the reaction N2* → 2 N* on Al/Ni-terminated NiAl(110) by harmonic transition-state theory on RPBE//rev-vdW-DF2 (remark: the reactant is unbound in this method, so this means little) → log10 of the forward rate constant in s⁻¹ (200 °C) -13.4, log10 of the forward rate constant in s⁻¹ (300 °C) -9.1, log10 of the forward rate constant in s⁻¹ (400 °C) -6.0